At the rev-vdW-DF2 level, the reaction NH3* + Br* → NH2* + HBr* on Si-terminated NbSi2(10-12) shows a d(N–H) at the transition state for the bond being cleaved of 1.63 Å, a length of the forming H-Br bond in the transition state of 1.56 Å, a magnitude of the imaginary frequency at the transition state in the rigid-slab approximation of 343 1/cm, a net Bader charge of the adsorbate at the transition state of -0.70 e and a ZPE correction to the forward barrier of -0.18 eV. At the rev-vdW-DF2 level, the elementary step NH3* + Cl* ⟶ NH2* + HCl* on Ni-terminated δ-phase Ni2Si(100) (axes b < a < c) shows a d(N–H) at the transition state for the bond being cleaved of 1.84 Å, a length of the forming H-Cl bond in the transition state of 1.35 Å, a magnitude of the imaginary frequency at the transition state in the rigid-slab approximation of 117 1/cm, a net Bader charge of the adsorbate at the transition state of -0.61 e and a ZPE correction to the forward barrier of -0.14 eV. At the rev-vdW-DF2 level, Ti(NH2)F(ads) → Ti(NH)F(ads) + H(ads) on TiN(100) with mixed N/Ti termination (remark: the barrier may be too low, as DFT didn't follow the whole path) shows a d(N–H) at the transition state for the bond being cleaved of 1.44 Å, a magnitude of the imaginary frequency at the transition state in the rigid-slab approximation of 1221 1/cm, a net Bader charge of the adsorbate at the transition state of -0.29 e and a ZPE correction to the forward barrier of -0.15 eV. At the rev-vdW-DF2 level, protonation of adsorbed acac by N2H4* to form Hacac* and NH2NH* on Ru(10-11) (Hacac: acetylacetone (enol), acac: acetylacetonate) (remark: the barrier may be too low, as DFT didn't follow the whole path) shows a d(N–H) at the transition state for the bond being cleaved of 1.77 Å, a length of the forming O-H bond in the transition state of 1.02 Å, a magnitude of the imaginary frequency at the transition state in the rigid-slab approximation of 62 1/cm, a net Bader charge of the adsorbate at the transition state of -1.05 e and a ZPE correction to the forward barrier of -0.05 eV. At the rev-vdW-DF2 level, the reaction NH2* → NH* + H* on Si-terminated CoSi2(111) shows a d(N–H) at the transition state for the bond being cleaved of 1.63 Å, a magnitude of the imaginary frequency at the transition state in the rigid-slab approximation of 871 1/cm, a net Bader charge of the adsorbate at the transition state of -1.22 e and a ZPE correction to the forward barrier of -0.21 eV. According to rev-vdW-DF2, surface decomposition of CH3C(CH3)NH* to CH3C(CH3)N* + H* on the Si termination of TaSi2(10-12) (remark: the surface itself rearranges) has a d(N–H) at the transition state for the bond being cleaved of 1.46 Å, a magnitude of the imaginary frequency at the transition state in the rigid-slab approximation of 1307 1/cm, a net Bader charge of the adsorbate at the transition state of -1.30 e and a ZPE correction to the forward barrier of -0.21 eV. At the rev-vdW-DF2 level, the reaction CH2NH* → CH2N* + H* on Si-terminated ZrSi2(021) (axes c < a < b) shows a d(N–H) at the transition state for the bond being cleaved of 1.35 Å, a magnitude of the imaginary frequency at the transition state in the rigid-slab approximation of 1320 1/cm, a net Bader charge of the adsorbate at the transition state of -1.33 e and a ZPE correction to the forward barrier of -0.20 eV. At the rev-vdW-DF2 level, NH* → H* + N* on Si/Ti-terminated Ti5Si3(0001) (remark: the program warned about an electronic state) shows a d(N–H) at the transition state for the bond being cleaved of 1.37 Å, a magnitude of the imaginary frequency at the transition state in the rigid-slab approximation of 1342 1/cm and a ZPE correction to the forward barrier of -0.13 eV.